GGA-PBEsol run on Mg3HgTe4 in #215, Bi_Te, substitution level 1/16 finished: calculated widest gap near the Fermi level = 0.866 eV, calculated gap between filled and empty levels = 0.000 eV
HSE run on Bi2WO6 (bismuth tungstate) in #41, Mo_W, substitution level 1/4 (remark: doubtful: two programs disagree under PBEsol) finished: substitution energy = 0.94 eV
optPBE-vdW run on Au2Cu3In in P-62m, (10-10) surface, 4.2 Å film (remark: doubtful: it includes the strain energy of another functional's geometry) finished: surface energy = 1.02 J/m²
SCAN run on Sc6SnPbS in #156 (remark: doubtful: it includes the strain energy of another functional's geometry) finished: energy of mixing from Sc6Sn2S and Sc6Pb2S in the P-3m1 structure = 0.429 meV/atom